Simulation summary

Task: estimate the LAK on r2SCAN geometries result for an O atom (bonded to 3 Ga; 3.15 Å from the defect) at an O vacancy holding one H (charge +1; as H on metal; the missing O was bonded to 3 Ga; nearest metals Ga at 1.9 Å, Ga at 2.2 Å, Ga at 2.6 Å, Ga at 2.7 Å and Ga at 2.9 Å) in Ga<sub>2</sub>O<sub>3</sub> (amorphous) (remark: such values missed their lab check; a learned potential made the glass).
Answer: ¹⁷O quadrupole coupling constant (C_Q) 4.79 MHz

Task: estimate the r²SCAN result for an O atom (bonded to 4 Zn; 1.91 Å from the defect) at interstitial H (charge +1; as a hydroxyl; nearest metals Zn at 2.4 Å, Zn at 2.5 Å, Zn at 2.6 Å, Zn at 2.8 Å and Zn at 2.8 Å) in amorphous Ga-Zn oxide (Ga:Zn = 1:5) (remark: such values missed their lab check; a learned potential made the glass).
Answer: ¹⁷O quadrupole coupling constant (C_Q) 4.25 MHz and asymmetry parameter η of the electric field gradient tensor 0.76

Q: What does PBEsol ΔSCF on r2SCAN+rVV10 geometries give for a surface Ta atom (bonded to 5 N and H; 0.7 Å below the adsorbate-free surface's top heavy atom) beside intact adsorbed Ta(NMe2)5 on clean, distorted cubic TaN(100) surface (θ = 0.65 nm⁻²) (remark: its lab check passed, but had no case like this; the thin slab distorts; the surface is metastable, as it has a lower form; partly dissociated, with a bond stretched by over 18%; the slab is probably too thin, so it may be 0.4 eV off)?
A: The E<sub>B</sub>(Ta 4f7/2) − E<sub>B</sub>(substrate Ta 4f7/2) is -0.15 eV.

Task: estimate the harmonic transition-state theory on optB88-vdW//rev-vdW-DF2 result for the reaction N2O* → N2* + O* on Mo(110) precovered with 2.3 (Cp) per nm² (1.75 nm² cell) (remark: the same calculation in rev-vdW-DF2 missed its lab check on clean surfaces' barriers).
Answer: base-10 logarithm of the per-site reverse rate constant in s⁻¹ at 300 °C and unit coverages -12.8 and log10(reaction probability per collision from the gas) at 300 °C, site blocking by the layer ignored 0.0

Q: What does HSE give for a complex of substitutional Ga on the In site and substitutional C on the O site (Ga<sub>In</sub>–C<sub>O</sub>) in bixbyite indium oxide (Ia-3) (charge +3, spin 1/2, on the In site with 6 O at a mean 2.19 Å, about C1 symmetry, nucleus: C with 2 O at 1.27 Å and 1 Ga at 1.91 Å, part of the defect, 4.35 Å from the atom with the most spin) (remark: probably depends on the cell's size)?
A: The smallest-magnitude principal component of the carbon-13 HFC tensor is 11.2 MHz, the ¹³C hyperfine tensor eigenvalue with the second-largest absolute value is 12.1 MHz, the largest-magnitude principal component of the carbon-13 HFC tensor is 19.7 MHz and the core contribution to A<sub>iso</sub>(¹³C) is -2.05 MHz.

Q: What does r2SCAN+rVV10 with HSE06 band edges give for the P interstitial (P<sub>i</sub>) in GeAsSe (Pnna) (remark: a lower state may be missing; the guest may have taken a host atom's site)?
A: The (+2/+1) CTL above the VBM is 0.47 eV and the (+2/+1) CTL below the CBM is 1.80 eV.

Task: estimate the HSE06 on r2SCAN geometries result for Ag on Si's site at the 30° Shockley partial in Si (Fd-3m) (Burgers vector 1/6⟨112⟩, line along ⟨110⟩, glide plane (111), core structure: glide set, with its core atoms paired along the line, one defect per 15.4 Å of line) (remark: the same calculation in r2SCAN missed its lab check).
Answer: E<sub>b</sub> to the dislocation (E<sub>b</sub> > 0 attractive), E<sub>F</sub> − E<sub>VBM</sub> = 0.16 eV 1.42 eV and E<sub>b</sub> to the dislocation (E<sub>b</sub> > 0 attractive), E<sub>F</sub> − E<sub>VBM</sub> = 1.11 eV 1.62 eV

Task: estimate the r²SCAN result for a substrate-free layer, 2.96 nm thick, parallel to the (101) plane of Al<sub>3</sub>Hf (I4/mmm) (D0₂₂ structure, 33 atomic layers, Al-terminated on both faces with the cut 0.90 Å above the next Al layer, 300 K, current along [010], projected on atomic spheres) (remark: partly reconstructed from the ideal cut).
Answer: proportion of the total ballistic conductance G<sub>bal</sub> in atomic plane 13 from the top (a plane of aluminum) 1.1 %, proportion of the total ballistic conductance G<sub>bal</sub> in atomic plane 14 from the top (a plane of aluminum) 1.0 %, proportion of the total ballistic conductance G<sub>bal</sub> in atomic plane 15 from the top (a plane of hafnium) 9.4 %, proportion of the total ballistic conductance G<sub>bal</sub> in atomic plane 16 from the top (a plane of aluminum) 0.9 % and proportion of the total ballistic conductance G<sub>bal</sub> in atomic plane 17 from the top (a plane of aluminum) 1.1 %

Q: What does HSE06 on r2SCAN+rVV10 geometries give for a free-standing rutile (P42/mnm) TiO<sub>2</sub>(110) slab with 4 cation layers (2×1 supercell of 38 Å², on each face 1 O sites each replaced by 2 Cl) (remark: not checked against measurements)?
A: The surface energy (mean of both faces, relative to the crystal and free HCl and H2O at 0 K) is 0.25 J/m^2, the E(products) − E(reactants) per O replaced by 2 Cl when the clean slab reacts with HCl and liberates H<sub>2</sub>O is -0.534 eV, the vacuum-level difference ΔE<sub>vac</sub> between the two sides (absolute value) is 0.00 eV and the ionisation energy change ΔIE from the bare film (bulk band-edge reference, two-face average) is 0.65 eV.

Task: estimate the LAK on r2SCAN geometries result for an O atom (bonded to 1 In and 3 Ga; to 1 In and 2 Ga without the defect; 3.19 Å from the defect) at interstitial H (charge -1; as a hydroxyl; nearest metals Ga at 2.4 Å, Ga at 2.7 Å, In at 2.7 Å, Ga at 2.8 Å and In at 3.2 Å) in a-In-Ga-O (cation ratio In:Ga = 1:5) (remark: such values missed their lab check; a learned potential made the glass; it may ionize in a larger cell; metals trap two of the electrons, and in HSE06 such forms are almost never as stable as charge +1).
Answer: ¹⁷O quadrupole coupling constant (C_Q) 4.61 MHz

Task: estimate the rev-vdW-DF2 result for the reaction 5 MoH2Cp2(g) + 3/2 Si2Cl6(g) + 29/2 H2(g) → Mo5Si3(s) + 5 CpH(g) + 25/2 C2H4(g) + 9 HCl(g) (remark: this method missed its lab check, putting depositions too far uphill).
Answer: electronic contribution to the reaction energy 3.94 eV, ΔG at 200 °C with each gas at 1 bar -0.73 eV, ΔG at 300 °C with each gas at 1 bar -2.07 eV and ΔG at 400 °C with each gas at 1 bar -3.33 eV

Task: estimate the LAK on r2SCAN geometries result for an In atom (bonded to 6 O at 2.08 to 2.31 Å) in amorphous In-Ga-Zn oxide (In:Ga:Zn = 4:1:1) (defect-free, quenched sample 7) (remark: such values missed their lab check, which had only other elements; a learned potential made the glass).
Answer: indium-115 quadrupolar coupling C_Q -222 MHz

Task: estimate the rev-vdW-DF2//r2SCAN+rVV10 result for the reaction O-H* + InMe3 → O-InMe2* + CH4 (first ligand exchange) on GaAs(110), with one OH on each top Ga and one H on each top As (1.35 nm² cell) (remark: r2SCAN+rVV10 missed its lab check on barriers).
Answer: surface reaction barrier from the adsorbed reactant, E<sub>act</sub> 0.69 eV, apparent activation energy (TS relative to the separated reactants) -0.23 eV and reverse activation energy from the adsorbed products 1.52 eV

Q: What does rev-vdW-DF2 + harmonic transition-state theory give for outward diffusion of P at the Si-terminated PtSi(011) surface (axes b < a < c, 1.3 P atoms/nm², from its most stable site up to 2.37 Å deep to that on the surface) (remark: not checked against measurements; metastable, as a structure with a displaced host atom lies over 1 eV lower; the saddle leads to a state with a displaced host atom)?
A: The rate constant at 200 °C expressed as log₁₀(k/s⁻¹) is 10.7, the rate constant at 300 °C expressed as log₁₀(k/s⁻¹) is 11.1 and the rate constant at 400 °C expressed as log₁₀(k/s⁻¹) is 11.3.

Task: estimate the r2SCAN+rVV10 on r2SCAN geometries result for an added Rh atom in a-CaMgSi<sub>2</sub>O<sub>6</sub> (charge state +1, E<sub>F</sub> at midgap, averaged over the lowest-energy site of each cell) (remark: not checked against measurements; a learned potential made the glass).
Answer: solution energy referenced to bulk Rh 2.58 eV and formation energy with μ_Rh set to the energy of an isolated Rh atom -3.21 eV

Task: estimate the DD-r2SCAN result for a complex of a missing Hf atom and substitutional Ti on the Hf site (V<sub>Hf</sub>–Ti<sub>Hf</sub>) in hafnium silicate (HfSiO<sub>4</sub>) (I4<sub>1</sub>/amd) (ground-state configuration in each charge state) (remark: not checked against measurements).
Answer: Ω<sub>rel</sub> at q = 0 -4.5 Å3, strain derivative of the formation energy in charge state 0 under tensile biaxial strain in the (001) plane 149 meV/%, dE_f/dε for uniaxial stress ∥ [100] (ε > 0 in tension, q = 0, min. over orientations) 69 meV/% and highest slope of formation energy vs. tensile strain among defect orientations, uniaxial stress along [100], charge 0 73 meV/%